| Formula | Symmetry | Case | Method | Remark | Result |
|---|---|---|---|---|---|
| bixbyite indium oxide | Ia-3, #206 | (Mg_In + Al_In) complex, charge 0, spin 1/2, on the In site with 6 O at a mean 2.18 Å and the In site with 6 O at a mean 2.19 Å, about C1 symmetry, nucleus: In with 6 O at 2.10 to 2.26 Å, 3.93 Å from the atom with the most spin | PBEsol on HSE06 geometries | a lower, rearranged state exists | ¹¹⁵In nuclear quadrupole coupling constant 131 MHz; atomic spin population (Voronoi partitioning) -0.001 electrons |
| the reaction (Cp)* → cyclo[CCHCHCHCH]* + H* on Si/Ti-terminated Ti5Si3(0001) | - | - | harmonic transition-state theory on r²SCAN+rVV10//rev-vdW-DF2 | the same calculation in rev-vdW-DF2 missed its lab check on barriers; run without spin, with rev-vdW-DF2's change with spin added; the program warned about an electronic state | base-10 logarithm of the forward reaction rate constant in s⁻¹ at 200 °C 5.9; base-10 logarithm of the forward reaction rate constant in s⁻¹ at 300 °C 7.1; base-10 logarithm of the forward reaction rate constant in s⁻¹ at 400 °C 8.0; log10(k_rev/s⁻¹) at 300 °C, per site at unit coverages -2.7 |
| amorphous indium zinc oxide with an atomic In:Zn ratio of 1:1 | - | O atom (bonded to 2 In and 2 Zn at 1.92 to 2.17 Å), defect-free, quenched sample 6 | LAK on r²SCAN geometries | such values missed their lab check; a learned potential made the glass | ¹⁷O quadrupole coupling constant (C_Q) 1.89 MHz |
| alpha-quartz silica | P3221, #154 | (Cu_i + Mg_Si) complex, charge -1, atom: Cu with 4 O at 1.98 to 2.53 Å, part of the defect | r²SCAN ΔSCF | such values missed their lab check, which had only other elements | Cu 2p core-level shift with respect to the copper interstitial in the +1 charge state -2.72 eV; initial-state Cu 2p binding-energy shift with respect to the Cu interstitial with charge +1 -2.65 eV; final-state contribution to the Cu 2p core-level shift relative to interstitial Cu in charge state +1 -0.07 eV |
| zinc-blende aluminum phosphide | F-43m, #216 | Rh_Al center, with the pure elements as reservoirs | rev-vdW-DF2 with HSE06 band edges | not checked against measurements | midgap formation energy 2.28 eV; favored charge state for the Fermi level at the gap center 0.00 e |
| aluminum nitride | - | (Zn_Al + Ca_Al) complex, charge 0, spin 1, about C1 symmetry, nucleus: Al with 4 N at 1.86 to 1.89 Å, 3.99 Å from the atom with the most spin | PBEsol on HSE06 geometries | - | ²⁷Al nuclear quadrupole coupling constant (NQCC) -3.36 MHz; atomic spin population (Voronoi partitioning) 0.002 electrons |
| hydroxylated Al2O3(0001) of the α phase, with 15.3 bridging OH groups per nm² | - | reaction O-H* + (O)2WF4* → (O)3WF3* + HF (later ligand exchange; following O-H* + WF6 → O-WF5* + HF and then O-H* + O-WF5* → (O)2WF4* + HF; the grafted W is bonded to two O and one OH of the surface), 1.37 nm² cell | r²SCAN+rVV10 | this method missed its lab check on barriers | activation energy 0.73 eV; reverse barrier height measured from the adsorbed product state 0.22 eV; effective barrier with desorption included (largest climb from any state to a later one along the reaction path) 1.06 eV |
| MoN | Pnma | Ge migration by the vacancy mechanism, on Mo's site, paired with a vacancy of Mo, axes b < c < a | RPBE on r²SCAN geometries | not checked against measurements; the perfect host can distort, which makes this less sure; a structure wasn't relaxed in its final electronic state; activation energies built on it missed their lab check | Em along [010] 2.65 eV; upper limit on the migration energy for diffusion in all three dimensions 3.16 eV; highest transition-state energy among the impurity hops, referenced to the ground-state impurity–vacancy complex 2.65 eV |
| copper dialuminide | I4/mcm, #140 | unsupported 0.8-nm-thick nanosheet with (100) faces, made, 8 atomic layers, both faces Al-terminated and cut 1.09 Å above the next Al layer, with 3.5 H atoms/nm² adsorbed in an ordered layer on the top face | r2SCAN | this method missed its lab check on elements' work functions | work function Φ averaged over both faces 4.62 eV |
| stepped Pt(100) surface with a single Bi adatom at a close-packed step | - | - | r²SCAN+rVV10 | the program warned about an electronic state | step-foot site energy referenced to the terrace 0.032 eV |
| rutile TiO2 with 2 W for Ti and 1 Ti vacancy in 16 formula units | - | lowest arrangement found, stress-free, space group Fmmm | DD-PBE0 on r²SCAN+rVV10 geometries | not checked against measurements | computed VBM–CBM gap 3.16 eV |
| gas-phase dissociative electron attachment e⁻ + CrO2H(NMe2) → CrO2(NMe2)⁻ + H | - | - | CCSD(T)//ωB97X-D3(BJ) | not checked against measurements; some of this molecule's thresholds have a large triples correction | thermodynamic threshold (T = 0 K) 0.90 eV |
| scandium trialuminide | Pm-3m, #221 | randomly distributed substitutional Zn on Al sites, 2.9 per 100 lattice sites, or 4% of the Al sites, atoms at rest, averaged over directions | PBEsol + Kubo-Greenwood | the extrapolation to zero broadening is over 20% unsure | ρ0 2.9 μΩ cm; specific residual resistivity of the defects ρ0/c 1.0 μΩ cm per % of sites |
| adsorbed Al(N(CH3)2)2Cl on the Al–Ru-terminated (110) surface of RuAl | - | - | detailed balance with unit sticking on optB88-vdW//rev-vdW-DF2 | the same calculation in rev-vdW-DF2 missed its lab check on binding energies | log10 of the desorption rate constant in s⁻¹ at 200 °C -11.3; log10 of the desorption rate constant in s⁻¹ at 300 °C -5.9; log10 of the desorption rate constant in s⁻¹ at 400 °C -2.2 |
| bare Cu(111) | - | one impact of a neutral 25 eV Xe atom, incident along the normal, aimed at a point 0.1 Å from the highest Cu atom, on a line that passes 0.10 Å from Cu at the top and 1.36 Å from Cu 2.1 Å below the top, slab at 0 K, at the moment of the greatest force on the projectile | r2SCAN | not checked against measurements; one trajectory, not a mean | P.E. w.r.t. the resting slab and a non-interacting projectile 9.54 eV |
| amorphous mixed oxide of indium, gallium and zinc in the atomic proportions 1:3:6 | - | H atom (neighbours Zn at 1.64 Å (which has 3 O), Zn at 1.69 Å (3 O); nearest O at 2.87 and 2.89 Å) at an O vacancy holding one H (charge +1; as H on metal; the missing O was bonded to 4 Zn; nearest metals Zn at 1.8 Å, Zn at 2.1 Å, Zn at 2.7 Å, Zn at 2.8 Å and Ga at 3.5 Å) | HSE06 on r²SCAN geometries | such values missed their lab check, which had only other elements; a learned potential made the glass | NQCC C_Q for ²H 0.067 MHz; asymmetry parameter of the nuclear quadrupole interaction 0.44 |
| perovskite BaZrO3 with 1 substitutional Zn_Zr and 1 V_O in 8 formula units | - | lowest arrangement found, stress-free, space group Cm, pseudocubic axes a ≤ b ≤ c | PBEsol | not checked against measurements | lattice parameter a 4.161 Å; b 4.161 Å; length of lattice vector c 4.174 Å; cell volume per formula unit 72.27 Å3; average cation–anion–cation bond angle between linked octahedra 170.6 deg; largest absolute difference between a cell angle and 90° 0.1 deg |
| RuCp2 adsorbed on Ge(111), with one H on each top Ge atom | - | coverage 0.80 per nm², intact | RPBE-D3//r²SCAN+rVV10 | not checked against measurements | ΔE_ads (negative means binding) -0.44 eV |
| one Pb atom on a free-standing 1H-MoSe2 monolayer with an Se tetravacancy, two adjacent sites vacant in both the top and bottom faces | - | where it lands, in a periodic sheet of 77 atoms | r²SCAN+rVV10 | - | E_HOMO − E_vac (atom side) -5.28 eV; lowest unoccupied level relative to vacuum on the atom side -4.56 eV |
| (0001)-oriented wurtzite Al0.67Sc0.33N between shorted (111)-oriented platinum electrodes | - | 8 cation planes thick, ordered alloy with zigzag chains of the rarer cation, fcc Pt strained to fit the film, abrupt single-domain model, with Mo in place of the metal of the electrode's first plane at its top interface, polarized toward the top interface | r²SCAN+rVV10 | not checked against measurements; an electrode reconstructed | change in the top-interface n-type Schottky barrier height relative to the unmodified interface -0.73 eV |
| interstitial Si near the interface of HfO2/SiO2 on Si(001) | - | 2.5 Å into the amorphous HfO2 from interface 2, the first interface of SiO2 with HfO2, bonded to 1 Hf + 3 O at charge +2, bonded to 1 Hf + 3 O at charge 0 | HSE06 | one site in one model; this method missed its lab check | isotropic 177Hf hyperfine splitting constant of the atom bearing the most spin density, in the +1 charge state 305.4 MHz |
| monoclinic zirconia | - | Fe_Zr center, net spin 5 μB at charge -1 and 4 μB at charge -2 | DD-r²SCAN | such barriers missed their lab check, and real ones can be far lower | Marcus barrier for electron capture in charge state -1 0.30 eV |
| anatase TiO2 co-doped with 2 La and 1 W on Ti sites per 16 formula units | - | lowest arrangement found, stress-free, space group P1, the ideal anatase cell's axes a ≤ b | PBEsol | the same calculation in PBEsol on the r2SCAN+rVV10 structure missed its lab check | optical dielectric constant ε_opt (E ∥ a) 6.18; ε∞ (E ∥ b) 6.00; c-axis electronic dielectric constant 5.57 |
| wurtzite InN | P63mc | Mo on In's site, charge +3, no free-carrier scattering, 1e20 defects/cm³, 300 K, relaxation-time approximation | HSE06 (partly with r²SCAN force constants) + T-matrix and Boltzmann transport | the same calculation in r2SCAN missed its lab check on dopants that give free carriers; the defect's scattering is probably a little low; the change in the bonds probably reaches beyond the atoms calculated; from a small supercell, whose images affect the defect strongly | phonon frequency at 50% cumulative lattice thermal conductivity 1.4 THz; phonon mean free path Λ corresponding to a normalized cumulative thermal conductivity of 50% 560 nm |
| amorphous indium gallium oxide with an atomic In:Ga ratio of 1:2 | - | In atom (bonded to 5 O and 1 H; to 5 O without the defect; 2.04 Å from the defect) at an O vacancy holding one H (charge +1; as H on metal; the missing O was bonded to 3 In and 1 Ga; nearest metals Ga at 1.9 Å, In at 2.1 Å, In at 2.3 Å, In at 2.7 Å and In at 3.6 Å) | HSE06 on r²SCAN geometries | such values missed their lab check, which had only other elements; a learned potential made the glass | ¹¹⁵In NQCC (C_Q) 193 MHz |
| 4H-silicon carbide | - | Pd_Si center, 4H polytype, charge -1, spin 3/2, on the hexagonal site of Si, about C3v symmetry, nucleus: C with 4 Si at 1.88 to 1.89 Å, 4.77 Å from the atom with the most spin, mean of 3 alike | r²SCAN on HSE06 geometries | in a test radical the isotropic part was over 25% off the all-electron value | ¹³C Fermi contact term a 6.06 MHz; ¹³C anisotropic hyperfine parameter b (A∥ = a + 2b) 1.00 MHz |
| the reaction SiH2I2* → SiHI2* + H* on Si-terminated PtSi(011) (axes b < a < c) precovered with 6.3 I per nm² | - | 1.58 nm² cell | rev-vdW-DF2 | not checked against measurements; the surface itself rearranges | energy of reaction with all species adsorbed separately 0.72 eV |
| amorphous HfO2 on monolayer MoS2 | - | Mo atom (bonded to 5 S at 2.36 to 2.40 Å and 1 Cl at 2.81 Å; bonded to the added Cl; 3.0 Å into the monolayer MoS2 from the other interface) at Cl on S's site with added H (charge 0; spin moment 2 μB; 0.5 Å into the monolayer MoS2 from the interface) in a stack | HSE06 ΔSCF on HSE06+D3(BJ) geometries | atoms' shifts narrowly missed their lab check; one small model of the interface; the mean of any spin-split line | Mo 3d core-level shift (CLS) referenced to the same atom in the defect-free cell -0.76 eV |
| gaseous (SiMe2OMe)2O | - | name: 1,3-dimethoxytetramethyldisiloxane | G0W0@ωB97X-D3(BJ)//ωB97X-D3(BJ) | - | ionization energy of occupied level 7, counted from the highest, degenerate levels grouped 12.6 eV; ionization energy of occupied level 8, counted from the highest, degenerate levels grouped 12.7 eV; ionization energy of occupied level 9, counted from the highest, degenerate levels grouped 13.1 eV; ionization energy of occupied level 10, counted from the highest, degenerate levels grouped 13.4 eV; ionization energy of occupied level 11, counted from the highest, degenerate levels grouped 13.8 eV; ionization energy of occupied level 12, counted from the highest, degenerate levels grouped 14.1 eV |
| wurtzite beryllium oxide | - | F_O center, charge -1, Cs symmetry, atom: the defect's F, with 3 Be as neighbours | r2SCAN | - | on-site force constant along the stiffest axis (all other atoms fixed) 25.7 eV/Å²; self-force constant along the middle principal axis with the rest of the lattice frozen 8.76 eV/Å²; smallest eigenvalue of the on-site force-constant matrix with all other atoms held fixed 6.06 eV/Å² |
| thermal ALD of CoSi on Co/Si-terminated CoSi(100) from Co(iPr-amd)2, then Si2Cl6, then H2 | - | doses: 10 Pa for 2 s then 100 Pa for 10 s then 100 Pa for 10 s, with 5 s purges, iPr-amd: N,N'-diisopropylacetamidinate | a mean-field microkinetic model on rev-vdW-DF2 (worse than guessing on published processes) | this model missed its lab check; growth from the precursor alone may be false; the precursor already loosens a ligand as it lands; the model has no sink for the precursor's carbon, so any that stays limits growth; self-limited growth, off the film's composition; growth that counts as self-limited may still rise with the dose | net Co deposition per ALD cycle at 300 °C 4.3 atoms/nm²; net Si deposition per ALD cycle at 300 °C 2.5 atoms/nm²; net Co deposition per ALD cycle at 400 °C 4.4 atoms/nm²; net Si deposition per ALD cycle at 400 °C 1.7 atoms/nm² |
| monoclinic HfO2(001) on amorphous SiO2 | - | O atom (bonded to 1 Si at 1.61 Å and 1 Hf at 2.00 Å with an angle of 130°; 4.9 Å from the defect's centre; 0.8 Å into the amorphous SiO2 from the interface) at an O vacancy with added 2 H (charge +2; 0.1 Å into the monoclinic HfO2 from the interface) in a stack | PBEsol ΔSCF on HSE06 geometries | atoms' shifts narrowly missed their lab check; one small model of the interface; includes this model's interface dipole | O 1s core-level shift relative to the mean binding energy inside the defect-free monoclinic HfO2 0.60 eV; initial-state component of the O 1s CLS vs. the mean line in the interior of pristine m-HfO2 -0.09 eV; O 1s final-state shift relative to the mean line of the defect-free monoclinic HfO2 interior 0.69 eV |